Computed values

borophosphosilicate glass with three B and two P to 14 Si (modelled as Si28B6P4O75), one Xe atom, at one cell's bottleneck, centred 1.57 Å from the nearest atom of the undisturbed glass, closest contact Xe to O 2.83 Å, at the transition state
functional: r²SCAN+rVV10
remark: the glass is a bond-switching model; a lower path may be missing
ω$_{harm}$ of the guest (highest mode, fixed host): 150 cm-1
2nd highest harmonic frequency of the guest (host atoms fixed): 90 cm-1

OH-terminated m-HfO$_{2}$($\bar{1}$11) (terminal OH: 2.3 nm⁻², bridging OH: 2.3 nm⁻²), surface O atom (bonded to H and Hf, and to Si of the adsorbate; 0.2 Å above the adsorbate-free surface's top heavy atom) beside intact adsorbed Si(nPr)Cl3, adsorption density 0.76 nm⁻²
functional: HSE06 ΔSCF on r²SCAN+rVV10 geometries
remark: its lab check passed, but had no case like this; at best metastable, as a reacted form is lower
E$_{B}$(O 1s) (adsorbate-free surface E$_{vac}$ = 0, calibrated to one experimental line): 538.15 eV
XPS chemical shift of O 1s from the substrate component: 2.95 eV

gaseous PtBr, name: platinum monobromide
functional: B2GP-PLYP-D3(BJ)//ωB97X-D3(BJ)
remark: not checked against measurements; includes a large, rough spin-orbit shift
vertical ionization potential: 9.33 eV
E(neutral) − E(anion) with both at the neutral equilibrium geometry: 2.36 eV
EA_ad: 2.37 eV
E(neutral) − E(anion) at the anion's equilibrium geometry: 2.36 eV

diamond-cubic Ge in Fd$\bar{3}$m, #227, Ga$_{\mathrm{Ge}}$, at the measured lattice, charge -1, atom: Ge with 1 Ga at 2.42 Å and 3 Ge at 2.44 to 2.45 Å, 2.4 Å from the defect
functional: DFT-r2SCAN
net Bader charge on Ge in the ground state: -0.09 e
Ge Bader charge variation ΔQ with respect to the perfect lattice: -0.09 e

EtCOOH adsorbed on amorphous SiO2 with 4.1 F per nm², non-dissociative adsorption, θ = 0.69 nm⁻²
functional: ωB97M-V//r²SCAN+rVV10
remark: not checked against measurements; one small patch, and a learned potential made the glass; the surface is metastable, as it has a lower form
adsorption energy (negative if bound): -0.78 eV

the reaction SiF4* → SiF3* + F* on Mo(321)
functional: harmonic transition-state theory on r²SCAN+rVV10//rev-vdW-DF2
remark: the same calculation in rev-vdW-DF2 missed its lab check on barriers; the saddle is mainly another motion than the bond's breaking
log10 of the forward rate constant in s⁻¹ at 200 °C: 11.2
log10 of the forward rate constant in s⁻¹ at 300 °C: 11.4
log10 of the forward rate constant in s⁻¹ at 400 °C: 11.5
log10(k$_{rev}$/s⁻¹) at 300 °C, per site at unit coverages: -5.2
log10 of the reactive sticking coefficient at 300 °C: -0.3

(213)-oriented intermetallic VAl$_{3}$ surface in I4/mmm, #139, outer planes as cut: V/Al/Al/Al at depths of 0.0/0.4/0.7/1.1 Å, axes: 3.8 × 3.8 × 8.3 Å
functional: RPBE//rev-vdW-DF2
remark: not checked against measurements
electron work function: 3.94 eV

amorphous indium gallium zinc oxide with an atomic ratio of In:Ga:Zn = 1:3:2, O atom (bonded to 1 In, 2 Ga and 1 Zn; to 2 Ga and 1 Zn without the defect; 3.25 Å from the defect) at an O vacancy holding two H (charge 0; as two H on metals; the missing O was bonded to 2 In, 1 Ga and 1 Zn; nearest metals In at 1.6 Å, Ga at 1.8 Å, Zn at 2.7 Å, In at 3.3 Å and Ga at 3.8 Å)
functional: HSE06 on r²SCAN geometries
remark: such values missed their lab check; a learned potential made the glass; the structure isn't a minimum in HSE06; includes a lasting rearrangement of the glass
C_Q(¹⁷O): 3.25 MHz